Calculated properties

Formula, System, Theory, Remark, O 1s BE shift (initial state only) vs. mean O BE of the defect-free film [eV], Change in the atom's initial-state O 1s binding energy on introducing the defect [eV]
a-InGaZnO₄ (cooling rate 270 K/ps), "O atom (bonded to 1 In and 2 Ga; 3.34 Å from the defect) at interstitial H (charge -1; as a hydroxyl; nearest metals Ga at 2.3 Å, Ga at 2.3 Å, Zn at 2.4 Å, Zn at 2.5 Å and In at 3.2 Å)", r2SCAN, "not checked against measurements; a learned potential made the glass; metals trap two of the electrons, and in HSE06 such forms are almost never as stable as charge +1; includes a lasting rearrangement of the glass; without the cell's charged background, about 0.2 eV higher per unit of positive charge; with the core hole its sign may differ", 0.18, 0.12